| formula | symmetry | system | method | remark | result |
|---|---|---|---|---|---|
| PbCdGeO$_{4}$ | #26 | +0.8% biaxial strain in the (100) plane | r2SCAN meta-GGA | - | computed energy band gap 0.00 eV |
| PtPdLa$_{2}$ | #38 | - | HSE06 hybrid DFT | doubtful: it includes the strain energy of another functional's geometry | ΔH$_{f}$ -1.13 eV/atom |
| NiAgLa$_{2}$Sb$_{2}$ | #187 | - | DFT-LDA | doubtful: it includes the strain energy of another functional's geometry | ΔH$_{f}$ -0.78 eV/atom |
| half-Heusler MgPtSb | F-43m | -1% biaxial strain in the (110) plane | HSE06 hybrid DFT | without LO-TO splitting | top zone-centre optical mode 250 cm^-1 |
| Zn$_{4}$BeSeTe$_{4}$ | #44 | - | PET-OMat-S+D3(BJ) (machine-learned potential) | - | volume per atom 25.7 A^3/atom |
| Sc$_{2}$ZnSSe$_{3}$ | #1 | - | r2SCAN meta-GGA | - | ΔH$_{f}$ -1.46 eV/atom |
| InNi$_{2}$Pd | #123 | - | DFT (PBEsol) | without LO-TO splitting | top zone-centre optical mode 243 cm^-1 |
| Cd2HgZnS4 | Pmm2 | - | GLLB-SC | - | harmonic mean of the directional hole effective masses 0.382 mₑ |
| Hf3TaRh4 | Cm | - | DFT (PBEsol) | - | volume per atom 16.9 A^3/atom |
| monoclinic Ba1 Bi1 O6 Sn1 Ta1 | Cm, no. 8 | - | evGW0@PBEsol | - | computed energy band gap 3.58 eV |
| AlScO$_{3}$ | #11 | - | SCAN | doubtful: it includes the strain energy of another functional's geometry | ΔH$_{f}$ -3.65 eV/atom |
| Al$_{2}$AuPt$_{3}$Mg$_{4}$ | #5 | - | PET-OMat-S (machine-learned potential) | - | Hill-averaged shear modulus G$_{H}$ 34.62 GPa; polycrystalline Young's modulus (Hill) 92.38 GPa; highest Γ-point phonon frequency of the simulation cell 398.3 cm^-1; Voigt-Reuss-Hill Poisson ratio ν$_{VRH}$ 0.334; longitudinal wave velocity of the polycrystalline aggregate 4.024 km s⁻¹; transverse sound velocity v$_{t}$ of the polycrystalline aggregate 2.008 km s⁻¹ |